Computed values

r2SCAN+D3 gives B4Tb in P4/mbm an isotropic shear modulus of 158 GPa, an isotropic Young's modulus of 371 GPa, an isotropic Poisson's ratio of 0.175, an elastic constant C11 of 476 GPa, an elastic constant C12 of 76.5 GPa and an elastic constant C13 of 35.0 GPa.

In experiments on BN (F-43m), the shear modulus is 405 GPa (cubic (c-BN)), the Young's modulus is 900 GPa (cubic, polycrystal, 298 K, binderless sintered, grain size 2-12 um), the Poisson's ratio is 0.12 (cubic), the C11 is 820 GPa (cubic (c-BN)) and the C12 is 190 GPa (cubic, 298 K). optB86b-vdW predicts that cubic BN has an isotropic shear modulus of 382 GPa, an isotropic Young's modulus of 856 GPa, an isotropic Poisson's ratio of 0.119, an elastic constant C11 of 780 GPa, an elastic constant C12 of 172 GPa and an elastic constant C13 of 172 GPa.

Measurements on KPb2Cl5 (P21/c) find a shear modulus of 14.3 GPa (G66, approximate) and a Young's modulus of 27 GPa (single crystal, E3, along axis 3, approximate). vdW-DF3-opt2 predicts that KPb2Cl5 in P21/c (remark: it relaxed far from the starting structure) has an isotropic shear modulus of 12.6 GPa, an isotropic Young's modulus of 33.0 GPa, an isotropic Poisson's ratio of 0.303, an elastic constant C11 of 47.1 GPa, an elastic constant C12 of 23.1 GPa and an elastic constant C13 of 23.1 GPa.

RPBE predicts that Ni3P in I-4 has an isotropic shear modulus of 53.5 GPa, an isotropic Young's modulus of 147 GPa, an isotropic Poisson's ratio of 0.369, an elastic constant C11 of 241 GPa, an elastic constant C12 of 165 GPa and an elastic constant C13 of 153 GPa.